First-principles data

crystal	space group	case	method	result
WTiGeSi3	#5	-	DFT (PBEsol)	volume per atom 13.9 Å3/atom
Al3As2Sb	#156	-	HSE06 hybrid DFT	theoretical lowest direct band-gap energy E_dir 1.438 eV
VTa5	#65	+1.5% isotropic strain within the (010) plane	WC	density of states within about 0.2 eV of the Fermi energy 1.502 states/eV per atom
AlIn3As2Sb2	#156	at 2 gigapascals	r2SCAN meta-GGA	unit cell dimension a 4.334 Å; unit cell dimension c 14.37 Å; mass per unit volume 5.434 g/cm³; average nearest-neighbor distance 2.620 Å; shortest As–X distance (X in the first shell) 2.448 Å; maximum distance from As to its first-shell neighbors 2.644 Å
Zr3S2Se4	#156	cell parameters taken from Ti3S2Se4	DFT-LDA	density of states within about 0.2 eV of the Fermi energy 0.239 states/eV per atom
AgPd2V	#123	-	RPA@r2SCAN	E_form -0.20 eV per atom
CsScGeBr3Cl3	P1	-	HSE06 hybrid DFT	theoretical E_g 4.11 eV
KRbMg3GeP4	P2	+2.4% uniaxial strain along [001], other dimensions held	HSE06 hybrid DFT	average nearest-neighbor distance 2.688 Å; shortest P–X distance (X in the first shell) 2.400 Å; maximum distance from P to its first-shell neighbors 2.679 Å